PBEsol + Kubo-Greenwood run on RuAl in Pm-3m, randomly placed Zn atoms on Ru sites, 2.8 per 100 lattice sites, or 6% of the Ru sites, atoms at rest, averaged over directions finished: residual resistivity = 17.3 μΩ cm, residual resistivity per defect concentration = 6.1 μΩ cm per % of sites